First-principles data

1. the reaction MoF6* → MoF5* + F* on Si-terminated tetragonal MoSi2(112) precovered with 14.5 F per nm², 1.24 nm² cell: rev-vdW-DF2 (remark: this method missed its lab check on clean surfaces' barriers; the layer has a lower arrangement that the search missed; the surface itself rearranges; counts from the reactant's rearranged layer; the top may be too high, as its layer is in a higher form than the reactant's; may include a further rebuilding of the surface; no saddle was found on the path; it binds differently on the clean surface; the clean surface's value is doubtful) energy of the proposed path's top less that on the clean surface, both relative to the gas 1.81 eV
2. the reaction AlClI2* → AlI2* + Cl* on Al/Co-terminated CoAl(110) precovered with 6.6 Cl per nm², 0.91 nm² cell: optB88-vdW//rev-vdW-DF2 (remark: the same calculation in rev-vdW-DF2 missed its lab check on clean surfaces' barriers; the program warned about an electronic state; the layer rearranges into a higher form than its reference, and a lower one may exist; no saddle was found on the path) energy of the proposed path's top less that on the clean surface, both relative to the gas 2.00 eV
3. Mo((CH3)3CN)2(N(CH3)2)2* → Mo((CH3)3CN)(N(CH3)2)2* + (CH3)3CN* step on Mo(321) with a preadsorbed CH3 layer of 5.4 nm⁻², A = 1.67 nm²: optB88-vdW//rev-vdW-DF2 (remark: the same calculation in rev-vdW-DF2 missed its lab check on clean surfaces' barriers; the barrier may be far too high, as the path may not begin at the reactant's lowest pose; the layer rearranges into a higher form than its reference, and a lower one may exist; the search may have missed a lower arrangement of the layer; no saddle was found on the path; the clean surface's value is doubtful) energy of the proposed path's top less that on the clean surface, both relative to the gas 3.29 eV